Mg2HgZn3S6 (P3m1, No. 156); PBEsol; enthalpy of formation: -0.90 eV per atom
Nb2Se5 (C2/m); LDA (remark: doubtful: it includes the strain energy of another functional's geometry); enthalpy of formation: -0.32 eV per atom
ordered In0.2Al0.8P0.6Sb0.4 (R3m, No. 160); PET-OMAD-S (machine-learned potential); enthalpy of formation: -0.27 eV per atom
CaPb2WO6 (C2/m, No. 12); LDA (remark: doubtful: it includes the strain energy of another functional's geometry); enthalpy of formation: -2.29 eV per atom
Ni3PdIn4 (Im-3m, No. 229); HSE06; enthalpy of formation: -0.31 eV per atom
W2IrPt (Pmmm); r2SCAN; enthalpy of formation: -0.25 eV per atom
K2TiRuO6 (Fm-3m, No. 225); OFR2; enthalpy of formation: -1.95 eV per atom
GaAl2P2Sb (Imm2, No. 44); LDA; enthalpy of formation: -0.36 eV per atom